Calculated properties

Task: estimate the r2SCAN+rVV10 shifted to the HSE06 gap result for C$_6$H$_{12}$CaO$_{12}$Zn (space group C2/c, No. 15).
Answer: direct optical absorption onset E$_{onset}$ at 1 μm⁻¹ 6.83 eV, computed energy difference ΔE (absorption onset minus band gap) 0.69 eV, direct optical absorption onset E$_{onset}$ at 10 μm⁻¹ 7.30 eV, absorption coefficient at 589 nm from direct transitions 0.00 per μm and ideal solar cell efficiency η (thickness L = 0.5 μm, direct absorption) 0.0 %

Task: estimate the r2SCAN+rVV10 shifted to the HSE06 gap result for KTlCdCl6 (space group P312).
Answer: direct optical absorption onset E$_{onset}$ at 1 μm⁻¹ 3.83 eV, computed energy difference ΔE (absorption onset minus band gap) 0.20 eV, direct optical absorption onset E$_{onset}$ at 10 μm⁻¹ 4.19 eV, absorption coefficient at 589 nm from direct transitions 0.00 per μm and ideal solar cell efficiency η (thickness L = 0.5 μm, direct absorption) 0.3 %

Task: estimate the r2SCAN+rVV10 shifted to the HSE06 gap result for Cl$_6$KNpSn (space group P$\bar{3}$1c, No. 163).
Answer: direct optical absorption onset E$_{onset}$ at 1 μm⁻¹ 4.74 eV, computed energy difference ΔE (absorption onset minus band gap) 0.98 eV, direct optical absorption onset E$_{onset}$ at 10 μm⁻¹ 5.03 eV, absorption coefficient at 589 nm from direct transitions 0.00 per μm and ideal solar cell efficiency η (thickness L = 0.5 μm, direct absorption) 0.0 %

Q: What does r2SCAN shifted to the HSE06 gap give for LiNp$_4$O$_{12}$ (space group P$\bar{1}$, No. 2)?
A: The direct optical absorption onset E$_{onset}$ at 1 μm⁻¹ is 3.03 eV, the computed energy difference ΔE (absorption onset minus band gap) is 0.28 eV, the direct optical absorption onset E$_{onset}$ at 10 μm⁻¹ is 4.54 eV, the absorption coefficient at 589 nm from direct transitions is 0.00 per μm and the ideal solar cell efficiency η (thickness L = 0.5 μm, direct absorption) is 3.5 %.

Task: estimate the r2SCAN+U+rVV10 shifted to the HSE06 gap result for Tl3CoBr5 (space group I4/mcm).
Answer: direct optical absorption onset E$_{onset}$ at 1 μm⁻¹ 3.31 eV, computed energy difference ΔE (absorption onset minus band gap) 0.15 eV, direct optical absorption onset E$_{onset}$ at 10 μm⁻¹ 4.50 eV, absorption coefficient at 589 nm from direct transitions 0.00 per μm and ideal solar cell efficiency η (thickness L = 0.5 μm, direct absorption) 2.2 %

Q: What does r2SCAN shifted to the HSE06 gap give for CsLiTiO3 (space group Cmcm)?
A: The direct optical absorption onset E$_{onset}$ at 1 μm⁻¹ is 5.19 eV, the computed energy difference ΔE (absorption onset minus band gap) is 0.14 eV, the direct optical absorption onset E$_{onset}$ at 10 μm⁻¹ is 5.63 eV, the absorption coefficient at 589 nm from direct transitions is 0.00 per μm and the ideal solar cell efficiency η (thickness L = 0.5 μm, direct absorption) is 0.0 %.

Task: estimate the r2SCAN shifted to the HSE06 gap result for Cu$_4$S$_4$Zr (space group I$\bar{4}$2m, No. 121).
Answer: direct optical absorption onset E$_{onset}$ at 1 μm⁻¹ 2.93 eV, computed energy difference ΔE (absorption onset minus band gap) 0.11 eV, direct optical absorption onset E$_{onset}$ at 10 μm⁻¹ 3.27 eV, absorption coefficient at 589 nm from direct transitions 0.00 per μm and ideal solar cell efficiency η (thickness L = 0.5 μm, direct absorption) 5.1 %

Task: estimate the r2SCAN+rVV10 shifted to the HSE06 gap result for BaSrNBr (space group R3m).
Answer: direct optical absorption onset E$_{onset}$ at 1 μm⁻¹ 2.82 eV, computed energy difference ΔE (absorption onset minus band gap) 0.11 eV, direct optical absorption onset E$_{onset}$ at 10 μm⁻¹ 3.42 eV, absorption coefficient at 589 nm from direct transitions 0.00 per μm and ideal solar cell efficiency η (thickness L = 0.5 μm, direct absorption) 6.4 %

Q: What does r2SCAN+rVV10 shifted to the HSE06 gap give for Ba$_2$Br$_2$CdO$_2$ (space group C2/m, No. 12)?
A: The direct optical absorption onset E$_{onset}$ at 1 μm⁻¹ is 4.97 eV, the computed energy difference ΔE (absorption onset minus band gap) is 0.21 eV, the direct optical absorption onset E$_{onset}$ at 10 μm⁻¹ is 5.67 eV, the absorption coefficient at 589 nm from direct transitions is 0.00 per μm and the ideal solar cell efficiency η (thickness L = 0.5 μm, direct absorption) is 0.0 %.

Task: estimate the r2SCAN+U shifted to the HSE06 gap result for F$_4$MnTl$_2$ (space group I4/mmm, No. 139).
Answer: direct optical absorption onset E$_{onset}$ at 1 μm⁻¹ 4.10 eV, computed energy difference ΔE (absorption onset minus band gap) 0.60 eV, direct optical absorption onset E$_{onset}$ at 10 μm⁻¹ 5.24 eV, absorption coefficient at 589 nm from direct transitions 0.00 per μm and ideal solar cell efficiency η (thickness L = 0.5 μm, direct absorption) 0.2 %

Task: estimate the r2SCAN+rVV10 shifted to the HSE06 gap result for C$_7$H$_{15}$N$_3$O$_5$ (space group P2$_1$, No. 4).
Answer: direct optical absorption onset E$_{onset}$ at 1 μm⁻¹ 6.64 eV, computed energy difference ΔE (absorption onset minus band gap) 0.00 eV, direct optical absorption onset E$_{onset}$ at 10 μm⁻¹ 6.75 eV, absorption coefficient at 589 nm from direct transitions 0.00 per μm and ideal solar cell efficiency η (thickness L = 0.5 μm, direct absorption) 0.0 %

Task: estimate the r2SCAN shifted to the HSE06 gap result for K$_2$LiO$_4$Pa (space group P2/m, No. 10).
Answer: direct optical absorption onset E$_{onset}$ at 1 μm⁻¹ 5.67 eV, computed energy difference ΔE (absorption onset minus band gap) 0.67 eV, direct optical absorption onset E$_{onset}$ at 10 μm⁻¹ 6.32 eV, absorption coefficient at 589 nm from direct transitions 0.00 per μm and ideal solar cell efficiency η (thickness L = 0.5 μm, direct absorption) 0.0 %

Q: What does r2SCAN shifted to the HSE06 gap give for Na$_2$O$_4$Rb$_2$Si (space group Pbca, No. 61)?
A: The direct optical absorption onset E$_{onset}$ at 1 μm⁻¹ is 5.68 eV, the computed energy difference ΔE (absorption onset minus band gap) is 0.87 eV, the direct optical absorption onset E$_{onset}$ at 10 μm⁻¹ is 6.04 eV, the absorption coefficient at 589 nm from direct transitions is 0.00 per μm and the ideal solar cell efficiency η (thickness L = 0.5 μm, direct absorption) is 0.0 %.

Q: What does r2SCAN shifted to the HSE06 gap give for CsO$_8$P$_2$Pa (space group P$\bar{3}$, No. 147)?
A: The direct optical absorption onset E$_{onset}$ at 1 μm⁻¹ is 4.99 eV, the computed energy difference ΔE (absorption onset minus band gap) is 0.47 eV, the direct optical absorption onset E$_{onset}$ at 10 μm⁻¹ is 5.05 eV, the absorption coefficient at 589 nm from direct transitions is 0.00 per μm and the ideal solar cell efficiency η (thickness L = 0.5 μm, direct absorption) is 0.0 %.

Q: What does r2SCAN shifted to the HSE06 gap give for AcBLi$_2$S$_4$ (space group I$\bar{4}$2m, No. 121)?
A: The direct optical absorption onset E$_{onset}$ at 1 μm⁻¹ is 4.04 eV, the computed energy difference ΔE (absorption onset minus band gap) is 1.20 eV, the direct optical absorption onset E$_{onset}$ at 10 μm⁻¹ is 4.40 eV, the absorption coefficient at 589 nm from direct transitions is 0.00 per μm and the ideal solar cell efficiency η (thickness L = 0.5 μm, direct absorption) is 0.3 %.

Q: What does r2SCAN shifted to the HSE06 gap give for EuB2H6 (space group C2/m)?
A: The direct optical absorption onset E$_{onset}$ at 1 μm⁻¹ is 2.94 eV, the computed energy difference ΔE (absorption onset minus band gap) is 0.15 eV, the direct optical absorption onset E$_{onset}$ at 10 μm⁻¹ is 3.58 eV, the absorption coefficient at 589 nm from direct transitions is 0.00 per μm and the ideal solar cell efficiency η (thickness L = 0.5 μm, direct absorption) is 5.0 %.